Task: estimate the PBE0-D3(BJ) result for the gas-phase reaction SbH2(OH) → SbH2 + OH (remark: not checked against measurements).
Answer: bond dissociation enthalpy at 298 K 308.8 kJ/mol and reaction entropy at 298 K and 1 bar 144 J/(mol K)

Q: What does ωB97M-V//PBE0-D3(BJ) give for the gas-phase reaction GaBr3(NH2Me) → GaBr3 + MeNH2 (remark: this method missed its lab check)?
A: The bond dissociation enthalpy at 298 K is 138.7 kJ/mol, the Gibbs energy of reaction at 298 K and 1 bar is 92 kJ/mol, the Gibbs energy of reaction at 500 K and 1 bar is 59 kJ/mol and the Gibbs energy of reaction at 700 K and 1 bar is 27 kJ/mol.

Task: estimate the PBE0-D3(BJ) result for the gas-phase reaction Mo(CO)5(thf) → Mo(CO)4(thf) + CO (thf: tetrahydrofuran) (remark: this method missed its lab check).
Answer: bond dissociation enthalpy at 298 K 150.4 kJ/mol and reaction entropy at 298 K and 1 bar 154 J/(mol K)

Task: estimate the ωB97M-V//PBE0-D3(BJ) result for the gas-phase reaction ReO3(NH2) → ReO3 + NH2 (remark: not checked against measurements).
Answer: bond dissociation enthalpy at 298 K 378.0 kJ/mol, Gibbs energy of reaction at 298 K and 1 bar 332 kJ/mol, Gibbs energy of reaction at 500 K and 1 bar 300 kJ/mol and Gibbs energy of reaction at 700 K and 1 bar 270 kJ/mol

Q: What does PBE0-D3(BJ) give for the gas-phase reaction SiCpH3 → SiH3 + Cp (remark: not checked against measurements)?
A: The bond dissociation enthalpy at 298 K is 286.5 kJ/mol and the reaction entropy at 298 K and 1 bar is 175 J/(mol K).

Task: estimate the PBE0-D3(BJ) result for the gas-phase reaction Sb(CF3)3 → Sb(CF3)2 + CF3.
Answer: bond dissociation enthalpy at 298 K 213.4 kJ/mol and reaction entropy at 298 K and 1 bar 187 J/(mol K)

Q: What does r2SCAN-D4//PBE0-D3(BJ) give for the gas-phase reaction GeMe2(NMe2)2 → GeMe2(NMe2) + NMe2 (remark: not checked against measurements)?
A: The bond dissociation enthalpy at 298 K is 272.1 kJ/mol.

Q: What does PBE0-D3(BJ) give for the gas-phase reaction B(CF3)Cl2 → B(CF3)Cl + Cl (remark: not checked against measurements)?
A: The bond dissociation enthalpy at 298 K is 503.8 kJ/mol and the reaction entropy at 298 K and 1 bar is 142 J/(mol K).

Task: estimate the CCSD(T)//PBE0-D3(BJ) result for the gas-phase reaction Li(EtCp) → Li + EtCp (remark: not checked against measurements).
Answer: bond dissociation enthalpy at 298 K 347.2 kJ/mol

Task: estimate the r2SCAN-D4//PBE0-D3(BJ) result for the gas-phase reaction AsCl2(SMe) → AsCl2 + SMe (remark: not checked against measurements).
Answer: bond dissociation enthalpy at 298 K 234.2 kJ/mol

Task: estimate the ωB97M(2)//PBE0-D3(BJ) result for the gas-phase reaction Sc(OiPr)3 → Sc(OiPr)2 + OiPr (remark: not checked against measurements).
Answer: bond dissociation enthalpy at 298 K 475.7 kJ/mol

Q: What does ωB97M(2)//PBE0-D3(BJ) give for the gas-phase reaction Pd(CO)3 → Pd(CO)2 + CO (remark: not checked against measurements)?
A: The bond dissociation enthalpy at 298 K is 74.8 kJ/mol.

Q: What does PBE0-D3(BJ) give for the gas-phase reaction WF6(CO) → WF6 + CO (remark: this method missed its lab check; a ligand is only loosely held)?
A: The bond dissociation enthalpy at 298 K is 1.3 kJ/mol and the reaction entropy at 298 K and 1 bar is 82 J/(mol K).

Q: What does ωB97M-V//PBE0-D3(BJ) give for the gas-phase reaction Ni(MeCp)(allyl) → Ni(allyl) + MeCp (remark: not checked against measurements; unsure, as CCSD(T) disagrees)?
A: The bond dissociation enthalpy at 298 K is 359.1 kJ/mol, the Gibbs energy of reaction at 298 K and 1 bar is 298 kJ/mol, the Gibbs energy of reaction at 500 K and 1 bar is 256 kJ/mol and the Gibbs energy of reaction at 700 K and 1 bar is 215 kJ/mol.

Task: estimate the CCSD(T)//PBE0-D3(BJ) result for the gas-phase reaction GeCl2 → GeCl + Cl.
Answer: bond dissociation enthalpy at 298 K 387.1 kJ/mol

Task: estimate the ωB97M(2)//PBE0-D3(BJ) result for the gas-phase reaction WF5(NEt2) → WF5 + NEt2 (remark: not checked against measurements).
Answer: bond dissociation enthalpy at 298 K 316.6 kJ/mol

Task: estimate the CCSD(T)//PBE0-D3(BJ) result for the gas-phase reaction Mo(CO)5(CNMe) → Mo(CO)4(CNMe) + CO (CNMe: methyl isocyanide).
Answer: bond dissociation enthalpy at 298 K 158.0 kJ/mol

Task: estimate the ωB97M-V//PBE0-D3(BJ) result for the gas-phase reaction AsH2 → AsH + H.
Answer: bond dissociation enthalpy at 298 K 289.8 kJ/mol, Gibbs energy of reaction at 298 K and 1 bar 261 kJ/mol, Gibbs energy of reaction at 500 K and 1 bar 240 kJ/mol and Gibbs energy of reaction at 700 K and 1 bar 219 kJ/mol

Q: What does ωB97M-V//PBE0-D3(BJ) give for the gas-phase reaction Ir(MeCp)(CO)2 → Ir(CO)2 + MeCp (remark: not checked against measurements; spin-orbit coupling is treated only roughly)?
A: The bond dissociation enthalpy at 298 K is 378.4 kJ/mol, the Gibbs energy of reaction at 298 K and 1 bar is 323 kJ/mol, the Gibbs energy of reaction at 500 K and 1 bar is 285 kJ/mol and the Gibbs energy of reaction at 700 K and 1 bar is 248 kJ/mol.

Q: What does r2SCAN-D4//PBE0-D3(BJ) give for the gas-phase reaction ReI → Re + I (remark: a ground state's spin is unsure)?
A: The bond dissociation enthalpy at 298 K is 243.2 kJ/mol.

Task: estimate the r2SCAN-D4//PBE0-D3(BJ) result for the gas-phase reaction GaCl2(NEtMe) → GaCl(NEtMe) + Cl (remark: not checked against measurements).
Answer: bond dissociation enthalpy at 298 K 414.9 kJ/mol

Task: estimate the ωB97M(2)//PBE0-D3(BJ) result for the gas-phase reaction Mo(EtCp)2H2 → Mo(EtCp)H2 + EtCp (remark: not checked against measurements; far from the other functionals; a ground state's spin is unsure).
Answer: bond dissociation enthalpy at 298 K 542.6 kJ/mol

Q: What does PBE0-D3(BJ) give for the gas-phase reaction Sb(tBu)3 → Sb(tBu)2 + tBu?
A: The bond dissociation enthalpy at 298 K is 182.7 kJ/mol and the reaction entropy at 298 K and 1 bar is 224 J/(mol K).

Task: estimate the ωB97M(2)//PBE0-D3(BJ) result for the gas-phase reaction Zn(iPr-fmd)2 → Zn(iPr-fmd) + iPr-fmd (iPr-fmd: N,N'-diisopropylformamidinato) (remark: not checked against measurements).
Answer: bond dissociation enthalpy at 298 K 378.6 kJ/mol